Simulation summary

Calculations on Sc5Pd4Si6 (Immm) with DFT-r2SCAN yield an electrons per atom (filled shells, Sc 3d) of 1.9, a band centre from the Fermi level (filled shells, Sc 3d) of -2.20 eV, an electrons per atom (filled shells, Pd 4d) of 9.3, a band centre from the Fermi level (filled shells, Pd 4d) of -4.05 eV, an electrons per atom (filled shells, Si 3p) of 3.1 and a band centre from the Fermi level (filled shells, Si 3p) of -3.42 eV.